When Cd4SeS3 in P-43m is calculated with PBE+D3(BJ) (remark: doubtful: it includes the strain energy of another functional's geometry), the E_mix (ref. CdS and CdSe, both F-43m) is 4.226 meV per atom.